With dielectric-dependent PBE0, we obtain for the amorphous AlLuO3/InAs interface (remark: a learned potential made the glass; this method failed its lab check) a calculated insulator gap of 6.397 eV.
With dielectric-dependent PBE0, we obtain for amorphous Ga2O3 on InAlAs2 (remark: a learned potential made the glass; this method failed its lab check) a calculated insulator gap of 4.686 eV.
With dielectric-dependent PBE0, we obtain for the amorphous B0.6Ti0.4O1.46N0.16/InP interface (remark: a learned potential made the glass; this method failed its lab check) a calculated insulator gap of 5.500 eV.
With dielectric-dependent PBE0, we obtain for the amorphous Ga2O3/Si interface (remark: a learned potential made the glass; this method failed its lab check) a calculated insulator gap of 4.686 eV.
Calculations on the amorphous La0.6Ga0.4O1.5/monolayer WS2 interface with dielectric-dependent PBE0 (remark: a learned potential made the glass; this method failed its lab check) yield a calculated insulator gap of 5.360 eV.
With dielectric-dependent PBE0, we obtain for the amorphous Ca0.6La0.4O1.2/Si interface (remark: a learned potential made the glass; this method failed its lab check) a calculated insulator gap of 4.683 eV.
With dielectric-dependent PBE0, we obtain for the amorphous Ca0.7Sc0.3O1.15/4H-SiC interface (remark: a learned potential made the glass) a calculated insulator gap of 5.260 eV.
With dielectric-dependent PBE0, we obtain for amorphous Ca2Y2O5 on GaN (remark: a learned potential made the glass) a calculated insulator gap of 5.328 eV.
Calculations on the amorphous MgZrO3/4H-SiC interface with dielectric-dependent PBE0 (remark: a learned potential made the glass) yield a calculated insulator gap of 5.963 eV.
With dielectric-dependent PBE0, we obtain for the amorphous Ti0.9Er0.1O1.95/Si interface (remark: a learned potential made the glass; this method failed its lab check; 4f levels left out) a calculated insulator gap of 4.869 eV.
Calculations on the amorphous B0.9Si0.1O1.55/4H-SiC interface with dielectric-dependent PBE0 (remark: a learned potential made the glass) yield a calculated insulator gap of 10.652 eV.
Calculations on the amorphous SixHf1−xO2 (x = 0.8)/monolayer MoS2 interface with dielectric-dependent PBE0 (remark: a learned potential made the glass; this method failed its lab check) yield a calculated insulator gap of 8.956 eV.
Calculations on the amorphous Zn0.8Ta0.2O1.3/Si interface with dielectric-dependent PBE0 (remark: a learned potential made the glass; this method failed its lab check) yield a calculated insulator gap of 4.265 eV.
With dielectric-dependent PBE0, we obtain for the amorphous TiO1.71N0.19/SiGe3 interface (remark: a learned potential made the glass; this method failed its lab check) a calculated insulator gap of 3.911 eV.
Calculations on amorphous Ta0.7Ca0.3O2.05 on monolayer WS2 with dielectric-dependent PBE0 (remark: a learned potential made the glass; this method failed its lab check) yield a calculated insulator gap of 6.024 eV.
Calculations on amorphous La0.7Ta0.3O1.54N0.17 on GaN with dielectric-dependent PBE0 (remark: a learned potential made the glass) yield a calculated insulator gap of 5.058 eV.
Calculations on the amorphous P0.7Hf0.3O2.35/GaN interface with dielectric-dependent PBE0 (remark: a learned potential made the glass) yield a calculated insulator gap of 8.908 eV.
Calculations on the amorphous BaTiO3/GaN interface with dielectric-dependent PBE0 (remark: a learned potential made the glass) yield a calculated insulator gap of 5.890 eV.
Calculations on amorphous Pr0.8B0.2O1.5 on monolayer WS2 with dielectric-dependent PBE0 (remark: a learned potential made the glass; this method failed its lab check; 4f levels left out) yield a calculated insulator gap of 5.466 eV.
With dielectric-dependent PBE0, we obtain for the amorphous SrO/4H-SiC interface (remark: a learned potential made the glass) a calculated insulator gap of 4.125 eV.
With dielectric-dependent PBE0, we obtain for the amorphous Al0.7Si0.3O1.65/InP interface (remark: a learned potential made the glass; this method failed its lab check) a calculated insulator gap of 7.867 eV.
Calculations on the amorphous SiO1.45N0.36/Ga2AsP interface with dielectric-dependent PBE0 (remark: a learned potential made the glass; this method failed its lab check) yield a calculated insulator gap of 7.400 eV.
With dielectric-dependent PBE0, we obtain for the amorphous Nb0.8Mg0.2O1.6N0.4/GaN interface (remark: a learned potential made the glass) a calculated insulator gap of 4.015 eV.
Calculations on the amorphous P2O5/Si interface with dielectric-dependent PBE0 (remark: a learned potential made the glass; this method failed its lab check) yield a calculated insulator gap of 8.908 eV.